Simulation summary

[HSE06 hybrid DFT] SrMnGe in P4/nmm, (100) surface, 7.9 Å film: magnetic moment = 1.00 μB per atom
[HSE06 hybrid DFT] KAuCl2 in P63/mmc, (11-20) surface, 5.0 Å film: electron affinity (EA) = 2.01 eV
[HSE06 hybrid DFT] Ni2Sn3 in P63/mmc, neutral Sn vacancy (10-fold site), 30-atom cell: mean density of states in a window of roughly ±0.4 eV centred on E_F = 0.331 states/eV per atom
[MACE-MPA-0 (machine-learned potential)] HfAg3 in P4/nmm, neutral H interstitial, 32-atom cell, Hf-rich: defect formation enthalpy ΔH_f = -0.25 eV
[r²SCAN+SOC] ZnSnSbBi in R3m, (11-20) surface, 4.5 Å film: ionization potential (IP) = 4.68 eV
[GGA-PBEsol] In2Ga5P6As in P1, point defect V(P)^0 (site 1 of 6), 42-atom cell, from the pure elements: defect formation enthalpy ΔH_f = 2.49 eV
[HSE06 hybrid DFT] La2NiAu3Ge4 in P-4m2: mean density of states in a window of roughly ±0.4 eV centred on E_F = 0.358 states/eV per atom
[HISS] Nb8Fe in Fmmm, (010) surface, 4.8 Å film: mean density of states in a window of roughly ±0.2 eV centred on E_F = 0.660 states/eV per atom
[GGA-PBEsol] Cs2TlMnCl6 in Fm-3m, neutral Mn vacancy, 40-atom cell, from the pure elements: defect formation enthalpy ΔH_f = 3.30 eV
[r²SCAN+D3(BJ)-ATM] Sc2SbSe in P-6m2, point defect Bi(Sb), 1 in 12: mean density of states in a window of roughly ±0.4 eV centred on E_F = 0.473 states/eV per atom
[PBEsol+DMFT] Ir2NiGa in Fm-3m, Mn substituting for Ir, 1 in 16: long-time d-shell moment in the paramagnet (maximum over sites) = 3.488 Bohr magnetons, largest instantaneous d-shell moment m_inst = 3.656 Bohr magnetons
[TASK] Rh2In3 in P-3m1, (0001) surface, 21.9 Å film: mean density of states in a window of roughly ±0.2 eV centred on E_F = 0.465 states/eV per atom
[r²SCAN+D4] Ag3Hg2In3Te2Se6 in P1: E_f = -0.40 eV per atom
[r2SCAN meta-GGA] corundum-type Ti2O3, (11-20) surface, 5.0 Å film: mean density of states in a window of roughly ±0.2 eV centred on E_F = 0.433 states/eV per atom
[PET-OMat-S (machine-learned potential)] Sc3Te2S2 in C2/m: Voigt–Reuss–Hill shear modulus = 32.41 GPa, isotropic Young's modulus in the Voigt–Reuss–Hill (VRH) scheme = 81.30 GPa, ν_VRH = 0.254, longitudinal sound velocity v_l (polycrystalline) = 4.665 km s⁻¹, v_t (polycrystal) = 2.679 km s⁻¹, θ_D^el = 307.7 K
[N12] ordered InTe0.5S0.5, atomically thin sheet (remark: doubtful): ionization potential (IP) = 5.50 eV